Within r²SCAN, a Ga atom (bonded to 4 O at 1.80 to 1.87 Å) in amorphous oxide with a metal composition of In:Ga:Zn = 1:1:4 (sample 3, generated by quenching, no defect introduced) (remark: such values missed their lab check; a learned potential made the glass) is found to have a quadrupole coupling C_Q of ⁷¹Ga of -17.3 MHz and a field-gradient asymmetry η of 0.65.
Within LAK on r2SCAN geometries, a Ga atom (bonded to 4 O; 3.94 Å from the defect) at an O vacancy (charge 0; the missing O was bonded to 2 In and 1 Ga; nearest metals Ga at 1.5 Å, In at 1.8 Å, In at 2.4 Å, Zn at 3.2 Å and Zn at 3.2 Å) in amorphous InGaZnO4 (cooled at 3 K/ps) (remark: such values missed their lab check; a learned potential made the glass) is found to have a quadrupole coupling C_Q of ⁷¹Ga of -3.1 MHz.
Within LAK on r2SCAN geometries, a Ga atom (bonded to 4 O; to 5 O without the defect; 3.36 Å from the defect) at interstitial H (charge +1; as a hydroxyl; nearest metals Zn at 2.4 Å, Ga at 2.5 Å, Zn at 2.6 Å, Zn at 2.8 Å and Zn at 2.9 Å) in amorphous oxide with a metal composition of In:Ga:Zn = 1:3:6 (remark: such values missed their lab check; a learned potential made the glass; the sign means little, as η is near 1) is found to have a quadrupole coupling C_Q of ⁷¹Ga of 11.4 MHz.
Within r2SCAN with semicore states, a Ga atom (bonded to 4 O at 1.83 to 1.94 Å) in amorphous oxide with a metal composition of In:Ga:Zn = 2:2:1 (sample 7, generated by quenching, no defect introduced) (remark: such values missed their lab check; a learned potential made the glass) is found to have a quadrupole coupling C_Q of ⁷¹Ga of 22.1 MHz.
A Ga atom (bonded to 4 O; to 5 O without the defect; 3.37 Å from the defect) at interstitial H (charge +1; as a hydroxyl; nearest metals Zn at 2.3 Å, Zn at 2.6 Å, Zn at 2.6 Å, In at 2.7 Å and In at 2.8 Å) in amorphous oxide with a metal composition of In:Ga:Zn = 1:1:2 was studied in r²SCAN (remark: such values missed their lab check; a learned potential made the glass), where its quadrupole coupling C_Q of ⁷¹Ga equals 18.8 MHz and its field-gradient asymmetry η equals 0.17.
A Ga atom (bonded to 5 O at 1.84 to 2.11 Å) in amorphous oxide with a metal composition of In:Ga:Zn = 1:3:2 (sample 2, generated by quenching, no defect introduced) was studied in r²SCAN (remark: such values missed their lab check; a learned potential made the glass; the sign means little, as η is near 1), where its quadrupole coupling C_Q of ⁷¹Ga equals 17.6 MHz and its field-gradient asymmetry η equals 0.96.
Within r²SCAN, a Ga atom (bonded to 5 O at 1.86 to 2.03 Å) in amorphous oxide with a metal composition of In:Ga:Zn = 3:1:1 (sample 1, generated by quenching, no defect introduced) (remark: such values missed their lab check; a learned potential made the glass) is found to have a quadrupole coupling C_Q of ⁷¹Ga of -13.8 MHz and a field-gradient asymmetry η of 0.49.
A Ga atom (bonded to 4 O; 2.60 Å from the defect) at interstitial H (charge +1; as a hydroxyl; nearest metals Ga at 2.4 Å, Ga at 2.6 Å, Ga at 2.6 Å, Ga at 2.8 Å and Ga at 3.4 Å) in amorphous oxide of Ga and Zn in the atomic ratio 5:1 was studied in LAK on r2SCAN geometries (remark: such values missed their lab check; a learned potential made the glass; includes a lasting rearrangement of the glass), where its quadrupole coupling C_Q of ⁷¹Ga equals 14.6 MHz.
Within HSE06 on r2SCAN geometries, a Ga atom (neighbours O at 1.85, 1.87 and 1.92 Å; H at 1.58 Å; nearest metal Zn at 2.81 Å; 1.58 Å from the defect) at an O vacancy holding one H (charge +1; as H on metal; the missing O was bonded to 2 Ga and 1 Zn; nearest metals Ga at 1.8 Å, Zn at 2.2 Å, Ga at 2.8 Å, Ga at 3.1 Å and Ga at 3.3 Å) in amorphous oxide of Ga and Zn in the atomic ratio 2:1 (remark: such values missed their lab check; a learned potential made the glass) is found to have a quadrupole coupling C_Q of ⁷¹Ga of 19.9 MHz and a field-gradient asymmetry η of 0.73.
Within LAK on r2SCAN geometries, a Ga atom (bonded to 4 O; 2.37 Å from the defect) at interstitial H (charge -1; as a hydroxyl; nearest metals Zn at 2.4 Å, Ga at 2.4 Å, Zn at 2.4 Å, Zn at 2.7 Å and Zn at 2.7 Å) in amorphous Ga-Zn oxide (Ga:Zn = 1:2) (remark: such values missed their lab check; a learned potential made the glass; metals trap two of the electrons, and in HSE06 such forms are almost never as stable as charge +1) is found to have a quadrupole coupling C_Q of ⁷¹Ga of 10.4 MHz.
A Ga atom (bonded to 5 O at 1.87 to 2.06 Å) in amorphous oxide with a metal composition of In:Ga:Zn = 10:1:1 (sample 3, generated by quenching, no defect introduced) was studied in LAK on r2SCAN geometries (remark: such values missed their lab check; a learned potential made the glass), where its quadrupole coupling C_Q of ⁷¹Ga equals 8.9 MHz.
A Ga atom (bonded to 5 O at 1.86 to 2.28 Å) in amorphous oxide with a metal composition of In:Ga:Zn = 1:4:1 (sample 1, generated by quenching, no defect introduced) was studied in r²SCAN (remark: such values missed their lab check; a learned potential made the glass), where its quadrupole coupling C_Q of ⁷¹Ga equals -9.7 MHz and its field-gradient asymmetry η equals 0.16.
A Ga atom (with a share of the trapped electrons; neighbours O at 1.84, 1.85, 1.86 and 1.89 Å; nearest metal Ga at 2.96 Å; 2.4 Å from the defect) at an O vacancy (charge 0; the missing O was bonded to 1 In, 1 Ga and 1 Zn; nearest metals Zn at 1.7 Å, In at 1.8 Å, Ga at 2.4 Å, Zn at 2.9 Å and In at 3.2 Å) in amorphous oxide with a metal composition of In:Ga:Zn = 2:1:2 was studied in HSE06 on r2SCAN geometries (remark: such values missed their lab check; a learned potential made the glass), where its quadrupole coupling C_Q of ⁷¹Ga equals 35.5 MHz and its field-gradient asymmetry η equals 0.33.
A Ga atom (bonded to 4 O; to 5 O without the defect; 3.61 Å from the defect) at an O vacancy holding two H (charge 0; as two H on metals; the missing O was bonded to 3 Ga; nearest metals Ga at 1.8 Å, Ga at 1.8 Å, Ga at 2.5 Å, Ga at 3.1 Å and Ga at 3.5 Å) in amorphous Ga2O3 was studied in HSE06 on r2SCAN geometries (remark: such values missed their lab check; a learned potential made the glass), where its quadrupole coupling C_Q of ⁷¹Ga equals 11.7 MHz.
Within r2SCAN with semicore states, a Ga atom (bonded to 4 O at 1.85 to 1.93 Å) in amorphous In-Ga-Zn oxide (In:Ga:Zn = 2:1:1) (defect-free, quenched sample 4) (remark: such values missed their lab check; a learned potential made the glass) is found to have a quadrupole coupling C_Q of ⁷¹Ga of 15.6 MHz.
A Ga atom (bonded to 5 O at 1.88 to 2.02 Å) in amorphous oxide of Ga and Zn in the atomic ratio 1:1 (sample 2, generated by quenching, no defect introduced) was studied in r2SCAN with semicore states (remark: such values missed their lab check; a learned potential made the glass; the sign means little, as η is near 1), where its quadrupole coupling C_Q of ⁷¹Ga equals 14.1 MHz.